Calculations on orthorhombic copper germanide (+2% biaxial strain in the (010) plane) with DFT-r2SCAN yield a wavenumber of the lowest-lying optical phonon at the Brillouin zone centre (negative if imaginary) of 95.56 1/cm.